Co2LiIO6 [R3] / N12-SX (remark: doubtful: the k-points may have missed a band edge, or a crossing of bands) / theoretical band gap 2.44 eV
CsCdSb [P63mc] / TPSS (remark: doubtful: the gap is so narrow that the bands may be crossed or inverted) / theoretical band gap 0.04 eV
GeP4S7 [P-3m1] / r2SCANh / theoretical band gap 0.59 eV
Mg2Zn3O5 [Imm2], -3% biaxial strain in the (001) plane / DFT-r2SCAN / theoretical band gap 2.09 eV; vs measured: Zn0.6Mg0.4O (alloy, wurtzite, P63mc): optical gap = 4.35 eV (film, 298 K, direct-gap plot, excitonic edge, barrier layer, optical transmittance)
GaYZnSe2Te2 [C2] / HSE03 / theoretical band gap 1.62 eV
Al2YLaO6 [Imm2], P = 6 GPa / vdW-DF-cx / theoretical band gap 4.09 eV
ZrCrSb [Pnma], +1.6% uniaxial strain along [010], other dimensions held / DFT-PBEsol / theoretical band gap 0.00 eV
C4H16Cl4FeN2 [P21/c], P = 1 GPa / HSE06+D3(BJ) / theoretical band gap 3.65 eV